{"compound": "MgHg4S5", "space_group": "I-4m2", "method": "a search for surface states (r²SCAN+rVV10)", "remark": "may differ on a face or cut of like energy; a narrow gap among heavy atoms, without spin-orbit coupling", "calculated in-gap extent of unoccupied surface states below the bulk CBM [eV]": 0.00, "calculated extent of occupied surface states into the band gap [eV]": 0.00, "calculated energy range of the band gap covered by surface states [eV]": 0.00}
{"compound": "gallium sesquitelluride", "space_group": "Cc, no. 9", "method": "a search for surface states (r²SCAN)", "calculated in-gap extent of unoccupied surface states below the bulk CBM [eV]": 0.19, "calculated extent of occupied surface states into the band gap [eV]": 0.00, "calculated energy range of the band gap covered by surface states [eV]": 0.19}
{"compound": "PbI2", "space_group": "Fd-3m", "method": "a search for surface states (r²SCAN+rVV10)", "remark": "may differ on a face or cut of like energy", "calculated in-gap extent of unoccupied surface states below the bulk CBM [eV]": 0.32, "calculated extent of occupied surface states into the band gap [eV]": 0.14, "calculated energy range of the band gap covered by surface states [eV]": 0.45}
{"compound": "Al2 Ge1 Mg1 Te3 Zn1", "space_group": "Pmm2, no. 25", "method": "a search for surface states (r²SCAN)", "calculated in-gap extent of unoccupied surface states below the bulk CBM [eV]": 0.37, "calculated extent of occupied surface states into the band gap [eV]": 0.53, "calculated energy range of the band gap covered by surface states [eV]": 0.90}
{"compound": "Be1 Ca1 F1 P1", "space_group": "P4/nmm, no. 129", "method": "a search for surface states (r²SCAN)", "calculated in-gap extent of unoccupied surface states below the bulk CBM [eV]": 0.00, "calculated extent of occupied surface states into the band gap [eV]": 0.09, "calculated energy range of the band gap covered by surface states [eV]": 0.09}
{"compound": "Ge1 H8 O16 Si3 Sr4", "space_group": "C2, no. 5", "method": "a search for surface states (r²SCAN)", "remark": "may differ on a face or cut of like energy", "calculated in-gap extent of unoccupied surface states below the bulk CBM [eV]": 0.11, "calculated extent of occupied surface states into the band gap [eV]": 0.37, "calculated energy range of the band gap covered by surface states [eV]": 0.48}
{"compound": "Al2 Be1 P4 Si1", "space_group": "I-4, no. 82", "method": "a search for surface states (r²SCAN)", "calculated in-gap extent of unoccupied surface states below the bulk CBM [eV]": 0.49, "calculated extent of occupied surface states into the band gap [eV]": 0.01, "calculated energy range of the band gap covered by surface states [eV]": 0.49}
{"compound": "Be1 O9 Si4", "space_group": "Cc, no. 9", "method": "a search for surface states (r²SCAN)", "calculated in-gap extent of unoccupied surface states below the bulk CBM [eV]": 0.07, "calculated extent of occupied surface states into the band gap [eV]": 0.00, "calculated energy range of the band gap covered by surface states [eV]": 0.07}